DFT results

* Ba2 P6 Pr7 in No. 166: r2SCAN+rVV10 (remark: 4f moments left out) net spin moment 0.00 Bohr magnetons per atom
* orthorhombic ZnSiN₂: r²SCAN lattice thermal conductivity along the a axis at 300 K from the Boltzmann transport equation with r2SCAN 50.67 W/m·K, κ_ph(300 K) parallel to b from the Peierls–Boltzmann equation at the r²SCAN level 52.19 W/m·K, κ_L,c(300 K) from DFT (r2SCAN) + phonon BTE 60.26 W/m·K, cutoff MFP giving half of the total lattice thermal conductivity at 300 K by the BTE with the r2SCAN meta-GGA 700.3 nm, isotopically pure average lattice thermal conductivity at 300 K (r2SCAN, BTE) 56.21 W/m·K, relative weight of four-phonon processes in the scattering of heat-conducting phonons at 300 K (r2SCAN Boltzmann transport) 3.7 %
* F6 Mg2 Mn1 in No. 162: r2SCAN+U modulus of rigidity 44 GPa, E-modulus 113 GPa
* Hg1 S1 in No. 152: HSE06 computed minimum direct band gap 2.91 eV, mass density 7.08 g/cc, energy relative to the most stable decomposition products -131 meV atom⁻¹; vs experiment: band gap 2.1 eV (red form), density 8.1 g/cm³ (alpha, 298 K)
* O2 Si1 in No. 155, temperature: 600: r²SCAN r2SCAN Boltzmann-transport lattice thermal conductivity κ_l along the best-conducting direction at 600 K 3.89 W/m·K, isotopically pure average lattice thermal conductivity at 600 K (r2SCAN, BTE) 2.44 W/m·K, relative weight of four-phonon processes in the scattering of heat-conducting phonons at 600 K (r2SCAN Boltzmann transport) 43.0 %, cutoff MFP giving half of the total lattice thermal conductivity at 600 K by the BTE with the r2SCAN meta-GGA 1.6 nm, lattice thermal conductivity along the a axis at 600 K from the Boltzmann transport equation with r2SCAN 1.71 W/m·K, κ_ph(600 K) parallel to b from the Peierls–Boltzmann equation at the r²SCAN level 1.71 W/m·K
* Bi1 Sb3 in No. 160: HSE06, intrinsic part, bands filled at 300 K spin Hall conductivity (HSE06) 472 ħ/e S/cm, σ_SH (HSE06, spin ∥ spin current) 211 ħ/e S/cm
* C6 Ca3 Mg2 P4 Y1 in No. 156, spin-orbit: if heavy: r²SCAN lowest principal value of ρ_e-ph at 300 K from r2SCAN with any correction for spin-orbit interaction 10.77 micro-ohm cm, ratio of worst-direction to best-direction resistivity in r2SCAN, after any SOC correction 230.15, ρ_ph(77 K) from Ziman's formula (r2SCAN, with any SOC correction) 1.42 micro-ohm cm, relative increase in electron-phonon resistivity with temperature at 300 K in r²SCAN (spin-orbit correction included, if any) 0.603 % per K, τ_Drude (300 K, r2SCAN, SOC-corrected where applicable) 50.7 fs, ħω_p (r2SCAN, incl. any SOC correction) 2.45 eV
* Bi3 In3 Ni7 Pb1 Th1 Zr6 in No. 146, temperature: 900, bands: hse06, carriers: electrons, doping: 19: perturbation theory (r2SCAN) ε_∞ (AMSET input) 22.4